Computed values

PBE+rVV10L gives the (11-20) surface of LiNiSSe in P3m1 (3.5 Å film) an average DOS within approximately ±0.2 eV of the Fermi level of 0.620 states/eV per atom.